DFT results

Within GFN1-xTB (tight binding), GeSi2N4 (space group Cc, no. 9) ((001) in-plane biaxial strain of -2%) is found to have an E_strain of 9.737 meV atom⁻¹ and a direction-averaged in-plane stress σip (positive for tension) of -7.323 GPa. Sr2HfZrO6 (space group P4/mmm, no. 123) (lattice parameters set to Sr2HfTiO6 values) was studied in PBE, where its calculated Eg^dir equals 3.835 eV.